First-principles data

Q: What does PBEsol (partly with r2SCAN force constants) + T-matrix and Boltzmann transport give for copper replacing silicon in zinc-blende carborundum (-1 charge state with 2 unpaired e⁻, excluding scattering by free carriers) (remark: the same calculation in r2SCAN missed its lab check on dopants that give free carriers; the defect's scattering is probably a little low; leaves out scattering by the defect's spin or reorientation; may not be converged in the phonon mesh; rough, as its electronic state depends on the k-points; sensitive to a small gap between the defect's levels)?
A: The concentration of defects at which the phonon thermal conductivity at 300 K falls by 10% is 7.5e+17 cm⁻³ and the concentration of defects at which the phonon thermal conductivity at 300 K falls by 50% is 1.6e+19 cm⁻³.